DFT results

TASK gives an O vacancy with added 2 H near the interface of HfO2/SiO2 on Si0.75Ge0.25(001) strained to Si (0.1 Å into the amorphous SiO2 from interface 1, the upper (001) face of Si0.75Ge0.25 against SiO2) (remark: one site in one model; shallow levels aren't counted) a sole stable charge state within the Si0.75Ge0.25 band gap of 0.00 e.

TASK gives a Si dangling bond (backed by three O) near the interface of nitrided SiO2 on Si0.75Ge0.25(110) strained to Si (6.1 Å into the amorphous SiO2 from interface 1) (remark: one site in one model; shallow levels aren't counted) a sole stable charge state within the Si0.75Ge0.25 band gap of 0.00 e.